DFT results

lanthanum nickel borocarbide (I4/mmm)
functional: PBE
formation energy: -0.44 eV/atom

K₅HCl₄ (I4/m)
functional: r2SCAN+rVV10
formation energy: -1.88 eV/atom

NaBaFe2O6 (R-3m)
functional: r2SCAN+U
formation energy: -1.72 eV/atom

chalcopyrite NaPN₂
functional: r2SCAN+rVV10
formation energy: -0.86 eV/atom

calcium ferrite-type CaAl2O4 (Pnma)
functional: HSE06
formation energy: -3.12 eV/atom
measured: CaAl2O4 (P21/c): formation enthalpy = -2327 kJ/mol, or -3.445 eV/atom (298 K)

Eu₂PF₂ (P-3m1)
functional: PBE
formation energy: -2.74 eV/atom

LiReO4 (I-4)
functional: r2SCAN+rVV10
formation energy: -1.94 eV/atom
measured: LiReO4 (phase not stated): formation enthalpy = -1060.4 kJ/mol (298.15 K)

rhombohedral BaTiO3 (R3m)
functional: r2SCAN+rVV10
formation energy: -3.49 eV/atom
measured: BaTiO3 (P4mm): formation enthalpy = -1659.8 kJ/mol (298 K)